DFT results

triclinic Au2SnCl8 (#2) was studied in LMBJ (remark: doubtful), where its directionally averaged hole effective mass (harmonic mean) equals 3.810 m0.

Within hybrid DFT (HSE06), monoclinic TiBaS4 (#15) (remark: doubtful) is found to have a directionally averaged hole effective mass (harmonic mean) of 1.107 m0.

Within DFT (r2SCAN), monoclinic SnZrCa2O6 (#6) (remark: doubtful) is found to have a directionally averaged hole effective mass (harmonic mean) of 1.634 m0.

monoclinic Bi7SbTe12 (#6) was studied in r2SCAN+D3(BJ), where its directionally averaged hole effective mass (harmonic mean) equals 0.439 m0.

trigonal GaAgS2 (#156) (+3% [11-20] uniaxial strain) was studied in GLLB-SC, where its directionally averaged hole effective mass (harmonic mean) equals 0.658 m0.

Within DFT (PBEsol), orthorhombic Hg2Zn6S6TeSe (#44) is found to have a directionally averaged hole effective mass (harmonic mean) of 0.222 m0.

orthorhombic Zn3Mg2Se4Te (#44) was studied in DFT (PBEsol) (remark: doubtful), where its directionally averaged hole effective mass (harmonic mean) equals 0.634 m0.

Within DFT-LDA, Rb2AgLuF6 (Fm-3m) is found to have a directionally averaged hole effective mass (harmonic mean) of 2.048 m0.